Computed values

r2SCAN meta-GGA predicts that the complex formed by an Al substitutional and a F interstitial defect in diamond-cubic Ge (at the measured lattice, charge 0, C1 but nearly Cs symmetry, local vibrational mode: the 2nd highest of 4, an asymmetric Ge-Al-Ge stretch) (remark: the cell may be too small) has a mode kinetic energy fraction on the defect Al of 0.71, a maximum kinetic energy distribution (KED) fraction among the 3 germanium atoms 2.41 Å from the defect's aluminum of 0.10, a mode kinetic energy fraction on the defect F of 0.07, a squared amplitude of the normalized mass-weighted eigenvector on a Ge atom 2.41 Å from the defect Al, 2nd largest of 3 such values of 0.04, a 3rd highest kinetic energy distribution (KED) fraction among the 3 germanium atoms 2.41 Å from the defect's aluminum of 0.04 and a kinetic energy fraction of the mode localized on a Ge neighbor at 1.91 Å from the defect F of 0.03.
rev-vdW-DF2 predicts that the reaction H2* → 2 H* on Al/Sc-terminated Al3Sc(111) precovered with 16.4 Al per nm² (1.16 nm² cell) (remark: not checked against measurements; the surface itself rearranges) has a reaction energy at infinite separation of the adsorbed species of -0.66 eV.
r2SCAN meta-GGA predicts that an O atom (bonded to 1 In and 3 Zn; 3.40 Å from the defect) at an O vacancy holding one H (charge -1; as H on metal; the missing O was bonded to 1 In and 3 Zn; nearest metals Zn at 1.9 Å, Zn at 2.1 Å, Zn at 2.1 Å, In at 2.2 Å and Zn at 3.1 Å) in amorphous ternary oxide containing indium and zinc in a mole ratio of 1 to 3 (remark: such values missed their lab check; a learned potential made the glass; it may ionize in a larger cell; metals trap two of the electrons, and in HSE06 such forms are almost never as stable as charge +1; the sign means little, as η is near 1) has a C_Q(¹⁷O) of 2.01 MHz and a η_Q of 0.90.
CCSD(T) with measured sublimation enthalpies and rev-vdW-DF2's formation energy of the solid predicts that the reaction NiCp2(g) + 3 Al(N(CH3)2)3(g) → NiAl3(s) + 9 CH3NCH2(g) + 5 C2H2(g) + 9/2 H2(g) has an enthalpy of reaction at 298 K of 19.59 eV.
HSE06 hybrid DFT gives Ca incorporated on the Sc sublattice in cubic Sc2O3 (Wyckoff site 8a, coordination number 6 with O ligands, mean distance 2.12 Å, each chemical potential equal to the energy per atom of the pure element) (remark: a hybrid suits this metal reservoir poorly; not checked against measurements) a defect formation energy at mid-gap of 2.85 eV, a thermodynamically stable charge state at E_F = E_VBM + E_g/2 of -1 e, a defect formation energy of the +2 charge state for E_F at the valence band edge of 3.59 eV, a defect formation energy of the +1 charge state for E_F at the valence band edge of 3.87 eV and a defect formation energy of the -1 charge state for E_F at the valence band edge of 5.70 eV.
RPBE on r2SCAN geometries predicts that vacancy-assisted Zn migration in trigonal Nb2N [P-31m] (substitutional on the Nb site, paired with V_Nb) (remark: not checked against measurements) has an E_b(solute–vacancy), with E_b > 0 for attraction of 0.15 eV.
DD-r2SCAN + one-dimensional multiphonon theory with HSE06 coupling predicts that the complex formed by O incorporated on the C sublattice and Sc incorporated on the Si sublattice in 4H-SiC [P6_3mc] (hk configuration, C(h) and Si(k) sites, total magnetic moment 0 μ_B for q = +1 and 1 μ_B for q = 0) (remark: the carrier changes its orbital on the way; from an extrapolated curve; near or past the s-wave limit, so it only shows fast capture; such values missed their lab check badly, and real capture can be far faster) has a direct nonradiative multiphonon electron capture cross section at T = 300 K, initial charge state +1 of 1.9e-13 cm².
binary-encounter-Bethe (BEB) theory on G0W0 levels//ωB97X-D3(BJ) gives gaseous FeF(CO)3 (name: tricarbonylfluoroiron) (remark: not checked against measurements; a ground state's spin is unsure) a total electron-impact ionization cross section at 50 eV of 11.8 Å², a total electron-impact ionization cross section at 70 eV of 13.5 Å², a total electron-impact ionization cross section at 100 eV of 14.1 Å², a total electron-impact ionization cross section at 200 eV of 12.6 Å², a total electron-impact ionization cross section at 500 eV of 8.24 Å² and a total electron-impact ionization cross section at 1000 eV of 5.24 Å².
HISS gives an O vacancy near the SiO2/Si(001) interface (model 3) (0.4 Å deep in a-SiO2, measured from interface 1) (remark: one site in one model; one charge is only metastable; the same calculation in HSE06 missed its lab check) an E_t − E_v (+2/0), Si of -0.99 eV and an E_t − E_v (+1/0), Si of -2.36 eV.
HSE06 hybrid DFT gives the complex formed by Zn incorporated on the Ga sublattice and Zn incorporated on the Ga sublattice in beta-Ga2O3 (lowest-energy configuration for each charge state) (remark: not checked against measurements) a lowest eigenvalue of the elastic dipole tensor in charge state 0 (positive for lattice expansion) of 3.0 eV, a P_2 (q = 0), elastic dipole tensor eigenvalue with P_1 ≤ P_2 ≤ P_3 (positive for expansion) of 8.3 eV and an elastic dipole tensor, max. principal value (q = 0, > 0 for expansion) of 15.7 eV.
HSE06 hybrid DFT predicts that As incorporated on the O sublattice in bixbyite In2O3 (M_tot = 0 μ_B at q = +5, M_tot = 1 μ_B at q = +4, metastable state at q = +5) (remark: it has rearranged away from the named sites; one charge is never the lowest (negative U); an unsure charge correction) has a mass-weighted displacement ΔQ between charge states +5 and +4 of 8.35 amu^½ Å and a maximum ionic displacement between the +5 and +4 charge states of 1.16 Å.
CCSD(T)//ωB97X-D3(BJ) predicts that the gas-phase dissociative ionization e⁻ + InF3(SMe2) → InF2(SMe2) + F⁺ + 2 e⁻ (remark: not checked against measurements) has a thermodynamic threshold energy at 0 K of 22.11 eV.
LAK on r2SCAN geometries predicts that an O atom (bonded to 2 Ga and 1 Zn; 2.71 Å from the defect) at an O vacancy holding one H (charge -1; as H on metal; the missing O was bonded to 3 Ga; nearest metals Ga at 1.6 Å, Ga at 2.1 Å, Ga at 2.2 Å, Zn at 3.2 Å and Ga at 3.6 Å) in amorphous ternary oxide containing gallium and zinc in a mole ratio of 5 to 1 (remark: such values missed their lab check; a learned potential made the glass; metals trap two of the electrons) has a C_Q(¹⁷O) of 5.43 MHz.
r2SCAN+rVV10 predicts that one CO2 molecule in Si30B8O72 model of borosilicate glass with four B for every 15 Si (remark: not checked against measurements; the glass is a bond-switching model) has an activation energy for permeation, from the gas phase to the top of the easiest path through the glass (median of 5 cells) of 0.71 eV and an activation energy for permeation with ZPE correction (peak of the most favourable route through the glass, measured from the free gas, median across 5 cells) of 0.75 eV.
r2SCAN-D4/SMD//B3LYP-D4 predicts that H3PO4 etching of the Sn-O bond of the Sn(OH)3-OIn(OH)2(H2O) cluster (model of an In, Ga, Zn or Sn oxide, e.g. IGZO or ITO) in water (3 further explicit waters, etchant at 1 mol/L, a second alternative to the lowest path found, a path on which the metal first binds the new group) (remark: this method missed its lab check; rough, as a constrained structure stands in for a saddle; the metal has fewer neighbors than in many solids, so may react far more easily than its film; the metal may hold too few waters; ωB97M-V's barriers on metals are below measured ones; forms with a further bridge, which can be much lower, were left out) has a largest free energy barrier at 25 °C measured from the reactants or any preceding minimum of 61.6 kJ mol⁻¹.
r2SCAN with HSE06 band edges predicts that an Ar interstitial defect in monoclinic WO3 [P2_1/c] (each chemical potential set to the energy per atom of the pure element) (remark: a lower state may be missing; not checked against measurements) has a defect formation energy at mid-gap of 2.50 eV and a thermodynamically stable charge state at E_F = E_VBM + E_g/2 of 0.00 e.
r2SCAN+rVV10 predicts that the band of the symmetric N-C stretch of CH3 bonded to N (one mode per cell) at the reacting site after the step SiMe3(NMe2) → SiMe3* + NMe2* on O/W(110) (2×1), 0.5 ML in threefold hollow sites (cell area 1.1 nm²) (remark: such values missed their lab check in r2SCAN+rVV10; the product may have lower forms) has a vibrational frequency in the harmonic approximation of 918 1/cm.
r2SCAN+rVV10 predicts that the band of the antisymmetric Cu-N stretch of N bonded to two C and two Cu (mixed with the skeletal bend at N bonded to two C and two Cu; one mode per cell) at the reacting site after the step SiMe3(NMe2) → SiMe3* + NMe2* on clean Cu(100) (cell area 1.0 nm²) (remark: the product may have lower forms) has a mean internuclear distance r of the bonds taking part in the stretch of 1.993 Å, a Cartesian harmonic force constant k coupling the two atoms along their bond of 5.2 eV/Å² and a contrib. of named motion to band of 45 %.
r2SCAN on HSE06 geometries predicts that the complex formed by Ca incorporated on the Al sublattice and F incorporated on the O sublattice in α-Al2O3 [R-3c] (charge +2, spin 1, about C1 symmetry, nucleus: O with 4 Al at 1.88 to 2.13 Å and 1 O at 2.14 Å, 7.11 Å from the atom with the most spin) (remark: in a test radical the isotropic part was over 25% off the all-electron value) has an isotropic hyperfine interaction with the oxygen-17 nucleus of -37.5 MHz and an anisotropic ¹⁷O hyperfine coupling constant b (A∥ = a + 2b) of -35.8 MHz.
HSE06 ΔSCF on r2SCAN+rVV10 geometries gives a Si atom (in CH5O3Si; bonded to H, O and C, and to O of the surface) of the adsorbed product of the step O-SiH2Me* + O3 → O-SiHMe(OOOH)* (earlier: SiH3Me binds at O-H and loses H as H2) on (101) face of alpha-cristobalite SiO2 carrying 4.9 hydroxyls per square nanometre as single silanols (adsorption density 0.61 nm⁻²) (remark: not checked against measurements; the product may have lower forms) a core-level Si 2p3/2 binding-energy shift (relative to Si bonded to 3 H and C in gaseous SiH3Me) of 0.86 eV.
HISS gives the complex formed by Ta incorporated on the Hf sublattice and a H interstitial defect in m-HfO2 (M_tot = 0 μ_B at q = +2, M_tot = 1 μ_B at q = +1, metastable state at q = +1) (remark: one charge is never the lowest (negative U); the pair isn't bound at some charges; such values missed their lab check) a Franck–Condon energy E_FC in final charge state +2, from the ground-state geometry of initial charge state +1 of 0.98 eV, an electron–phonon coupling strength (Huang–Rhys factor) in charge state +2, from the geometry of charge state +1 of 15, a 1D effective phonon energy ħΩ, charge +2, +2/+1 CCD of 60 meV, a Franck–Condon energy E_FC in final charge state +1, from the ground-state geometry of initial charge state +2 of 0.96 eV, an electron–phonon coupling strength (Huang–Rhys factor) in charge state +1, from the geometry of charge state +2 of 15 and a 1D effective phonon energy ħΩ, charge +1, +2/+1 CCD of 58 meV.
harmonic transition-state theory on r2SCAN+rVV10//rev-vdW-DF2 predicts that H2O2(ad) → 2 OH(ad) on Mo(110) (CO precoverage: 12.5 nm⁻²) (surface cell area 1.12 nm²) (remark: the same calculation in rev-vdW-DF2 missed its lab check on clean surfaces' barriers; any barrier to entering the layer is left out; no saddle was found on the path) has a log₁₀ of the reaction probability per gas-surface collision at 300 °C, without blocking by the layer of 0.0.
LAK on r2SCAN geometries gives an H atom (neighbours Ga at 1.74 Å (which has 3 O), Ga at 1.76 Å (3 O); nearest O at 2.65 and 2.70 Å) at an O vacancy holding one H (charge +1; as H on metal; the missing O was bonded to 1 In and 2 Ga; nearest metals Ga at 1.9 Å, Ga at 1.9 Å, In at 2.4 Å, In at 3.4 Å and Ga at 3.5 Å) in amorphous ternary oxide containing indium and gallium in a mole ratio of 1 to 1 (remark: such values missed their lab check, which had only other elements; a learned potential made the glass; the sign means little, as η is near 1) a ²H QCC (C_Q) of 0.047 MHz and a η_Q of 0.90.
HSE06 hybrid DFT predicts that O-deficient site (V_O) with added F close to the a-HfO2/a-SiO2 interface (2.7 Å deep in a-HfO2, measured from interface 1) (remark: one site in one model; includes a wider rearrangement of the stack; not checked against measurements) has a F binding energy with E_F at the conduction band edge of a-HfO2 (free-atom reference, positive = bound) of 6.94 eV.